According to PBEsol, BaCuGe [P63/mmc, hexagonal] has a density of 6.06 g/cm³ and a N(E_F) of 0.76 per eV per atom.
At the r2SCAN+rVV10 level, KLiSn2 [I41/acd] shows a density of 3.32 g/cm³, an energy above the convex hull of competing phases of 77 meV atom⁻¹ and an energy of cohesion of 2.66 eV per atom.
At the r²SCAN level, pyrite-type SiN2 shows a density of 4.26 g/cm³, an energy above the convex hull of competing phases of 375 meV atom⁻¹ and an energy of cohesion of 5.37 eV per atom.
According to r²SCAN, Ni5ZnTe2 [I4/mmm, tetragonal] has a density of 7.54 g/cm³, an energy above the convex hull of competing phases of 16 meV atom⁻¹, an energy of cohesion of 3.84 eV per atom and a N(E_F) of 0.58 per eV per atom.
According to r2SCAN+rVV10, LiGe2(AsO4)3 [R-3c] has a density of 4.24 g/cm³, an energy above the convex hull of competing phases of 43 meV atom⁻¹ and an energy of cohesion of 4.53 eV per atom.
According to r²SCAN, Eu3GaO [P21/m, monoclinic] has a density of 7.39 g/cm³, an energy above the convex hull of competing phases of 59 meV atom⁻¹, an energy of cohesion of 3.86 eV per atom and a N(E_F) of 0.94 per eV per atom.
According to r²SCAN, ThMn6Pt21 [R-3, rhombohedral] has a density of 17.75 g/cm³, an energy above the convex hull of competing phases of 36 meV atom⁻¹, an energy of cohesion of 5.74 eV per atom and a N(E_F) of 0.75 per eV per atom.
According to r²SCAN, LiBaAgSiO4 [I-4] has a density of 5.38 g/cm³, an energy above the convex hull of competing phases of 39 meV atom⁻¹ and an energy of cohesion of 5.24 eV per atom.
According to r²SCAN, RbK2SeF [Pna21, orthorhombic] has a density of 3.07 g/cm³, an energy above the convex hull of competing phases of 14 meV atom⁻¹ and an energy of cohesion of 3.10 eV per atom.
According to r²SCAN, ScHf8TiN12 [C2/m, monoclinic] has a density of 10.46 g/cm³, an energy above the convex hull of competing phases of 36 meV atom⁻¹, an energy of cohesion of 7.22 eV per atom and a N(E_F) of 0.20 per eV per atom.
At the PBEsol level, CaB2C2 [P4/mbm, tetragonal] shows a density of 2.73 g/cm³, an energy above the convex hull of competing phases of 21 meV atom⁻¹ and a N(E_F) of 0.11 per eV per atom.
At the r²SCAN level, GaSiCN [Pmc21, orthorhombic] shows a density of 4.79 g/cm³ and an energy of cohesion of 5.46 eV per atom.
At the r²SCAN level, LiYH4 [P21/m, monoclinic] shows a density of 3.07 g/cm³, an energy above the convex hull of competing phases of 42 meV atom⁻¹ and an energy of cohesion of 3.10 eV per atom.
According to r2SCAN+rVV10, Sn(SO4)F2 [P21/c, monoclinic] has a density of 4.43 g/cm³, an energy above the convex hull of competing phases of 23 meV atom⁻¹ and an energy of cohesion of 4.31 eV per atom.
At the r²SCAN level, Mo2Pd [P21/m, monoclinic] shows a density of 10.80 g/cm³, an energy above the convex hull of competing phases of 69 meV atom⁻¹, an energy of cohesion of 5.09 eV per atom and a N(E_F) of 0.62 per eV per atom.
According to r²SCAN, Pd15BeZnBi7 [P1, triclinic] has a density of 11.99 g/cm³, an energy of cohesion of 3.69 eV per atom and a N(E_F) of 0.35 per eV per atom.
According to r²SCAN, Ba2WO2N2 [P21/c] has a density of 6.49 g/cm³, an energy above the convex hull of competing phases of -61 meV atom⁻¹ and an energy of cohesion of 5.90 eV per atom.
At the HSE06 level, Ti8Ge15RuO48 [P1, triclinic] shows a density of 4.18 g/cm³.
At the r²SCAN level, CuHg2 [Immm] shows a density of 13.66 g/cm³, an energy of cohesion of 1.41 eV per atom and a N(E_F) of 0.321 per eV per atom.
According to r²SCAN, Ba8SnO6 [I4/mmm, tetragonal] has a density of 5.63 g/cm³, an energy above the convex hull of competing phases of 49 meV atom⁻¹ and an energy of cohesion of 4.77 eV per atom.
At the r²SCAN level, Sr3Al2N4 [Pnna, orthorhombic] shows a density of 4.40 g/cm³, an energy above the convex hull of competing phases of -31 meV atom⁻¹ and an energy of cohesion of 4.74 eV per atom. As measured, Sr3Al2N4 (orthorhombic) has a density of 4.38 g/cm³ (single crystal, calculated from lattice parameters).
According to r²SCAN, Ba4Al6O12Te [I-43m, cubic] has a density of 3.86 g/cm³, an energy above the convex hull of competing phases of -12 meV atom⁻¹ and an energy of cohesion of 6.11 eV per atom.
According to r2SCAN+rVV10, LiCdAlTe3 [C2221, orthorhombic] has a density of 4.70 g/cm³ and an energy of cohesion of 3.09 eV per atom.
According to r²SCAN, Ni16CuSn4PTeSe [I4mm, tetragonal] has a density of 8.98 g/cm³, an energy of cohesion of 4.36 eV per atom and a N(E_F) of 0.439 per eV per atom.